formula & symmetry & theory & result \\
\hline
CuPN2 & I-42d & a thermal average over PBEsol's bands (fitted to HSE06's, with spin-orbit coupling) & n-type conductivity effective mass from HSE06 bands 0.394 mₑ; conductivity effective mass of holes from the HSE06 band structure 2.591 mₑ \\
K2CeCu2S4 & C2/m & HSE06 & calculated E$_{gap}$ 1.4 eV \\
molybdenum monoarsenide & P$\bar{6}$m2 & r²SCAN & phonon-limited resistivity at 300 K along the most conductive direction (r2SCAN, with any spin-orbit correction) 12.08 μΩ-cm \\
Hg$_2$TeS & P3m1 & r²SCAN+rVV10 & atomic volume 30 Å³/atom \\
Zr$_2$Sc$_3$Sb$_3$ & P6$_3$/mcm & r²SCAN+rVV10 & density ρ 6.26 g/cm3; decomposition energy (negative if stable) -5 meV/atom; E$_{coh}$ 5.07 eV atom⁻¹; D(E$_F$) 0.47 per eV per atom \\
ZnBaGeSe$_4$ & Ama2 & r²SCAN, for one domain at 0 K & magnitude of the longitudinal piezoelectric coefficient d$_{33}$ along c 0.0 pC/N \\
PdAu7 & Fm-3m & isotropic Eliashberg theory in r²SCAN & T$_c$ (isotropic Migdal–Eliashberg) 0.0 K \\
ErNiSn & Pnma & r²SCAN & intrinsic coherence length ξ$_0$ from r²SCAN 2410 nm; λ$_L$ (clean limit, r2SCAN) 63 nm; r2SCAN product λ⟨ω²⟩ of EPC constant and mean square phonon frequency 73 meV²; electron-phonon-coupling-weighted log-average phonon energy 11.3 meV \\